{"formula": "β-Si3N4(0001) with 6.0 OH and 6.0 NH per nm², after replacing 0.7 OH per nm² by Br", "case": "1.50 nm² cell", "xc": "r2SCAN+rVV10", "remark": "the starting surface has a lower form", "average Bader charge, before surface modification, on surface Si atoms that receive 1 added Br [e]": 3.25, "average Bader charge on surface Si atoms with 1 added Br, after surface modification [e]": 3.12, "initial mean bond distance to back-bonded N neighbors, intact bonds, for surface Si that takes up 1 added Br [Å]": 1.724, "average backbond length to N after the modification for surface Si bound to 1 of the added Br (intact backbonds only) [Å]": 1.715}
{"formula": "A-lanthanum oxide", "case": "zirconium–vacancy complex (Zr_La–V_O), charge -2, spin 3/2, on the O site with 4 La at a mean 2.39 Å, about C3v symmetry, nucleus: Zr with 3 O at 2.06 Å, part of the defect, 3.42 Å from the atom with the most spin", "xc": "r2SCAN on HSE06 geometries", "remark": "not checked against measurements", "⁹¹Zr quadrupole coupling constant C_Q [MHz]": -88.8}
{"formula": "Ga2O3 in the amorphous phase", "case": "O atom (bonded to 3 Ga; 3.21 Å from the defect) at an O vacancy (charge +2; the missing O was bonded to 3 Ga; nearest metals Ga at 2.1 Å, Ga at 2.2 Å, Ga at 3.0 Å, Ga at 3.1 Å and Ga at 3.3 Å)", "xc": "LAK on r2SCAN geometries", "remark": "such values missed their lab check; a learned potential made the glass", "¹⁷O NMR quadrupolar coupling parameter C_Q [MHz]": 5.53}
{"formula": "theta-alumina", "case": "fluorine–magnesium complex (F_O–Mg_Al), charge -1, spin 1/2, on the O site with 3 Al at a mean 1.83 Å and the Al site with 6 O at a mean 1.93 Å, about C1 symmetry, nucleus: Mg with 5 O at 1.97 to 2.16 Å and 1 F at 2.14 Å, part of the defect, 3.23 Å from the atom with the most spin", "xc": "HSE", "remark": "this charge is never the stable one", "C_Q(²⁵Mg) [MHz]": 11.1, "EFG asymmetry (V_xx − V_yy)/V_zz": 0.47, "integrated spin magnetization in the atom's Voronoi volume [electrons]": 0.024, "s-orbital spin population in the atom's PAW sphere [electrons]": 0.001, "integrated p spin density inside the atomic PAW sphere [electrons]": 0.001, "integrated d spin density inside the atomic PAW sphere [electrons]": 0.001}
{"formula": "reaction Al(CH3CH(CH2)CH3)* → Al* + CH3CH(CH2)CH3* on Al-terminated D023-ZrAl3(110)", "xc": "harmonic transition-state theory on optB88-vdW//rev-vdW-DF2", "remark": "the same calculation in rev-vdW-DF2 missed its lab check on barriers", "log₁₀ of the forward rate constant k_f (s⁻¹) at 200 °C": 3.5, "log₁₀ of the forward rate constant k_f (s⁻¹) at 300 °C": 5.1, "log₁₀ of the forward rate constant k_f (s⁻¹) at 400 °C": 6.2, "300 °C reverse rate constant per site at unit coverages, log10(k/s⁻¹)": 5.3}
{"formula": "F-passivated 2×1 Si(100) surface with each dimer atom capped by a single F", "case": "one impact of a neutral 75 eV Ar atom, θ_i = 0°, b = 1.31 Å from Si at −2.5 Å and 0.63 Å from Si at −3.9 Å relative to the top, T_slab = 0 K, depth positive below the host's top atom and negative above", "xc": "r2SCAN molecular dynamics", "remark": "one trajectory, not a mean", "projectile kinetic energy at 0.7 fs [eV]": 75.02, "projectile kinetic energy at 4.1 fs [eV]": 74.94, "projectile kinetic energy at 7.5 fs [eV]": 74.53, "projectile kinetic energy at 11 fs [eV]": 73.68, "projectile kinetic energy at 14.4 fs [eV]": 73.23, "projectile kinetic energy at 17.9 fs [eV]": 73.37}
{"formula": "otherwise hydrogen-terminated Ge(001) 2x1 surface", "case": "reaction F* + H* → HF(g) (recombinative desorption) at the two atoms of one dimer (Ge-F and Sn-H), A = 2.56 nm² per surface cell", "xc": "transition-state theory on RPBE//r2SCAN+rVV10", "remark": "r2SCAN+rVV10 missed its lab check on barriers", "base-10 logarithm of the barrier-crossing rate constant in s⁻¹ at 300 °C": 0.1, "base-10 logarithm of the barrier-crossing rate constant in s⁻¹ at 400 °C": 2.0, "base-10 logarithm of the barrier-crossing rate constant in s⁻¹ at 500 °C": 3.4}
{"formula": "amorphous In-Ga-Zn oxide (In:Ga:Zn = 4:1:1)", "case": "O atom (bonded to 4 In; 2.74 Å from the defect) at an O vacancy with one H 3.5 Å away (charge -1; as H on metal; the missing O was bonded to 2 In and 1 Ga; the metals nearest to the vacant site are In at 1.7 Å, In at 1.8 Å, In at 2.1 Å, In at 3.0 Å and In at 3.6 Å)", "xc": "r²SCAN", "remark": "not checked against measurements; a learned potential made the glass; it may ionize in a larger cell; metals trap two of the electrons, and in HSE06 such forms are almost never as stable as charge +1; without the cell's charged background, about 0.2 eV higher per unit of positive charge; with the core hole its sign may differ", "initial-state O 1s binding energy relative to the average for oxygen in the defect-free film [eV]": 0.29, "O 1s binding energy shift in the initial-state approximation, relative to the same atom without the defect [eV]": -0.02}